Calculated properties

Task: estimate the MACE-MPA-0 (machine-learned potential) result for the K-Ag-Bi compound K3Ag3Bi2 (R-3m, #166).
Answer: modulus of rigidity (Hill average) 8.68 GPa, E_VRH 22.85 GPa, elastic stiffness coefficient c11 34.42 GPa, elastic stiffness coefficient c12 12.65 GPa, elastic stiffness coefficient c13 13.42 GPa and elastic stiffness coefficient c33 38.13 GPa

Task: estimate the r²SCAN result for RbCeS2 (rubidium cerium sulfide) (R-3m, #166) (uniaxial strain ∥ [1-100]: +2.4%, transverse dimensions constant).
Answer: magnetic moment 0.25 μB per atom